Compound  Symmetry  Method  Result
Bi2SnSc6Te3  C2/m  r2SCAN+rVV10  mean Bader charge (Sc) 1.54 e; mean Bader charge (Sn) -1.82 e; mean Bader charge (Bi) -1.59 e; mean Bader charge (Te) -1.41 e
RhNi2Co  I-4m2  DFT-r2SCAN  mean Bader charge (Co) 0.34 e; mean Bader charge (Ni) 0.04 e; mean Bader charge (Rh) -0.41 e
Zn5TiZr2  I4/mmm  DFT-r2SCAN  mean Bader charge (Zr) 1.04 e; mean Bader charge (Ti) 1.16 e; mean Bader charge (Zn) -0.65 e
Cd2K2CsCl7  I4/mmm  r2SCAN+rVV10  mean Bader charge (Cs) 0.88 e; mean Bader charge (K) 0.89 e; mean Bader charge (Cd) 1.23 e; mean Bader charge (Cl) -0.73 e
Al4PtAcSi2  P4/mmm  DFT-r2SCAN  mean Bader charge (Ac) 1.58 e; mean Bader charge (Pt) -4.55 e; mean Bader charge (Al) 1.74 e; mean Bader charge (Si) -1.98 e
Mg6ZnBi  Amm2  DFT-r2SCAN  mean Bader charge (Mg) 1.13 e; mean Bader charge (Zn) -2.22 e; mean Bader charge (Bi) -2.36 e
Ti3Ca2O8  P6_3mc  DFT-r2SCAN  mean Bader charge (Ca) 1.60 e; mean Bader charge (Ti) 2.33 e; mean Bader charge (O) -1.27 e
ZnCd2S3  Imm2  DFT-r2SCAN  mean Bader charge (Cd) 0.93 e; mean Bader charge (Zn) 0.97 e; mean Bader charge (S) -0.95 e